Simulation summary

1. vanadium disulfide, two-dimensional crystal: PBEsol density of states N(E) averaged over approximately EF ± 0.2 eV 0.770 states/eV per atom
2. RuCoSi4 (space group R-3m): PBE density of states N(E) averaged over approximately EF ± 0.2 eV 0.356 states/eV per atom
3. TiTaS4 (space group Cmmm): RPBE density of states N(E) averaged over approximately EF ± 0.2 eV 0.485 states/eV per atom
4. rutile-type ruthenium oxide, +2.4% biaxial strain in (001), no Poisson relaxation: PBEsol density of states N(E) averaged over approximately EF ± 0.2 eV 0.636 states/eV per atom, average in-plane stress (σxx + σyy)/2 (tensile > 0) 12.38 GPa
5. CuAlSn2O6 (space group R3): AM05 (remark: doubtful) density of states N(E) averaged over approximately EF ± 0.2 eV 0.151 states/eV per atom
6. NiAs-type chromium monotelluride, +2.4% biaxial strain in (11-20), no Poisson relaxation: PBEsol density of states N(E) averaged over approximately EF ± 0.2 eV 0.670 states/eV per atom, near-EF spin polarization 37.73 %, maximum spin magnetic moment on a single atom 3.202 μB, E_strained − E_unstrained 5.283 meV/atom, average in-plane stress (σxx + σyy)/2 (tensile > 0) 2.113 GPa; vs measured: unstrained CrTe (NiAs type, P63/mmc): ordered moment = 2.45 μB (for Cr)
7. ZrNiGe2 (space group Pmn21): PBE density of states N(E) averaged over approximately EF ± 0.2 eV 0.391 states/eV per atom
8. zirconium tribromide (space group P6_3/mcm), +2.4% biaxial strain in (11-20), no Poisson relaxation: optB88-vdW (remark: doubtful) density of states N(E) averaged over approximately EF ± 0.2 eV 0.437 states/eV per atom
9. ReMoO6 (space group P4/mmm), +2% uniaxial strain along [100], other dimensions held: PBEsol density of states N(E) averaged over approximately EF ± 0.2 eV 0.160 states/eV per atom, uniaxial normal stress (compression negative) 11.27 GPa
10. GdCo3B2 (space group P6/mmm), uniaxial strain ε = -1.5% along [0001]: LDA (VWN) density of states N(E) averaged over approximately EF ± 0.2 eV 0.552 states/eV per atom, near-EF spin polarization -2.70 %, maximum spin magnetic moment on a single atom 6.898 μB
11. Pd4GeSi3 (space group Pm): PBEsol density of states N(E) averaged over approximately EF ± 0.2 eV 0.295 states/eV per atom
12. PbGe5C2 (space group P3m1): rVV10 (remark: doubtful: the k-mesh, or the interpolation on it, may be too coarse) density of states N(E) averaged over approximately EF ± 0.2 eV 0.240 states/eV per atom
13. Ni6InSn (space group P4/mmm): LDA (VWN) (remark: doubtful) density of states N(E) averaged over approximately EF ± 0.2 eV 1.000 states/eV per atom
14. Pb2Sn2Se3Te3 (space group Cm): LDA density of states N(E) averaged over approximately EF ± 0.2 eV 0.415 states/eV per atom
15. ZrTiPb2 (space group Pmma): LDA density of states N(E) averaged over approximately EF ± 0.2 eV 0.529 states/eV per atom
16. LaAg2 (space group P6/mmm): r²SCAN density of states N(E) averaged over approximately EF ± 0.2 eV 0.767 states/eV per atom, average band velocity magnitude at EF 4.565 10⁵ m/s
17. TaW2Nb2 (space group I4/mmm): PBE+SOC density of states N(E) averaged over approximately EF ± 0.2 eV 0.813 states/eV per atom
18. TiMo3CN3 (space group P3m1), +1.6% biaxial strain in the (0001) plane: LAK density of states N(E) averaged over approximately EF ± 0.2 eV 0.341 states/eV per atom
19. Sr2ZrPbS6 (space group P-3m1), P = 4.5 GPa: r²SCAN density of states N(E) averaged over approximately EF ± 0.2 eV 0.140 states/eV per atom
20. Fe3MnPtNi (space group P4mm), -0.75% biaxial strain in the (001) plane: PBEsol (remark: doubtful) density of states N(E) averaged over approximately EF ± 0.2 eV 0.867 states/eV per atom, near-EF spin polarization -0.58 %, maximum spin magnetic moment on a single atom 2.608 μB, E_strained − E_unstrained 1.579 meV/atom, average in-plane stress (σxx + σyy)/2 (tensile > 0) -2.911 GPa
21. orthorhombic nickel monosilicide (space group Pnma), uniaxial strain ε = +0.5% along [010]: AM05 density of states N(E) averaged over approximately EF ± 0.2 eV 0.237 states/eV per atom, E_strained − E_unstrained 0.136 meV/atom, uniaxial normal stress (compression negative) 0.450 GPa
22. MoReS4 (space group P-6m2), P = 2 GPa: LDA density of states N(E) averaged over approximately EF ± 0.2 eV 0.509 states/eV per atom, maximum spin magnetic moment on a single atom 0.000 μB
23. ScZrGa2 (space group Pmmm), biaxial ε∥ = -1%, (001) plane: r²SCAN density of states N(E) averaged over approximately EF ± 0.2 eV 0.753 states/eV per atom, average band velocity magnitude at EF 3.751 10⁵ m/s
24. Pt2PdNiGe4 (space group Pm), P = 6 GPa: PBE density of states N(E) averaged over approximately EF ± 0.2 eV 0.292 states/eV per atom